DFT results

Compound & Space group & Theory & Density of electronic states g(E) within roughly 0.2 eV on either side of the Fermi level [states/eV per atom] \\
\hline
TaPt2S2Se4 & P3m1 & SCAN & 0.264 \\